formula, space group, system, theory, remark, result
ZB gallium monoarsenide, -, "complex of a N-for-As substitution and the H interstitial, total magnetization (μB): 1 for q = 0, 0 for q = -1, metastable minimum for q = 0", r2SCAN meta-GGA, "one vibration describes it poorly; the carrier changes its orbital on the way; from an extrapolated curve; such barriers missed their lab check, and real ones can be far lower", "Marcus activation energy for electron capture by the defect in charge state 0 0.03 eV; classical h⁺ capture barrier (CCD curve crossing, q_initial = -1) 0.06 eV; Marcus barrier for hole capture in charge state -1 0.01 eV"
"NO adsorbate on the (010) face of fluorinated β-Ga2O3, 2.9 terminal F/nm² and 8.7 bridging F/nm²", -, "not dissociated, surface concentration 0.73E14 cm-2", r2SCAN+rVV10, "the surface is metastable, as it has a lower form", "E_def(surface) 0.14 eV; molecular deformation energy on adsorption 0.01 eV; interaction energy (E_int) of the distorted fragments, adsorbate and surface -0.90 eV; dispersion component of the adsorption energy from the nonlocal correlation functional -0.13 eV; zero-point vibrational energy difference upon adsorption 0.06 eV; highest harmonic ν̃ of the adsorbate 1979 cm⁻¹"
Hf(N(CH3)2)4 + Si2H6 → HfH(N(CH3)2)3 + CH3N(CH3)SiH2SiH3 (gas phase), -, -, PW6B95-D3(BJ)//ωB97X-D3(BJ), not checked against measurements, reaction enthalpy ΔHr (298 K) 53.3 kJ mol⁻¹
amorphous InGaZnO_x (In/Ga/Zn molar ratio 3/1/1), -, "In atom (neighbours O at 2.04, 2.16, 2.39 and 2.51 Å; H at 1.73 Å; nearest metal In at 3.19 Å; 1.73 Å from the defect) at an O vacancy holding one H (charge -1; as H on metal; the missing O was bonded to 2 In and 1 Ga; nearest metals In at 2.0 Å, Ga at 2.2 Å, In at 2.3 Å, In at 3.4 Å and Ga at 3.6 Å)", HSE06 ΔSCF on r2SCAN geometries, "not checked against measurements; a learned potential made the glass; metals trap two of the electrons, and in HSE06 such forms are almost never as stable as charge +1; without the cell's charged background, about 0.2 eV higher per unit of positive charge", indium 3d core-level binding energy minus its mean value in the film without defects 0.26 eV
the reaction Si2H6* → 2 SiH3* on Mo(321) precovered with 6.3 I per nm², -, 1.11 nm² cell, r2SCAN+rVV10//rev-vdW-DF2, "not checked against measurements; the layer rearranges into a higher form than its reference, and a lower one may exist; an adsorbate has partly split; an adsorbed state may be short-lived; it may split as it lands", reaction energy at infinite separation of the adsorbed species -1.90 eV
gallium mononitride, P63mc, "Y_Ga at the perfect basal screw dislocation, Burgers vector 1/3⟨11-20⟩, line along ⟨11-20⟩, core structure: shuffle set, in the middle of a six-membered ring, one defect per 12.7 Å of line", HSE06 on r2SCAN geometries, not checked against measurements, "most stable charge state at the dislocation core with the Fermi level at mid-gap 0.00 e; lowest-formation-energy charge state in the bulk crystal, EF at midgap 0.00 e"
N vacancy near the interface of a Si3N4 layer on the polar faces of GaN, -, "in the GaN, 1.4 Å away from interface 1 with Si3N4, gallium face (0001)", HISS, one site in one model; shallow levels aren't counted; a lower state of another sort isn't counted, energetically favoured charge state with EF at the top of the GaN valence band 3 e; stable charge state at the CBM of GaN -1 e
I elimination from adsorbed SiI2N(CH3)2 to adsorbed SiIN(CH3)2 on Si-terminated ZrSi2(021) (lattice axes c < a < b), -, -, RPBE//rev-vdW-DF2, no saddle was found on the path; the top lies below the separated reactants or products, energy barrier of the proposed pathway from the adsorbed reactant -0.26 eV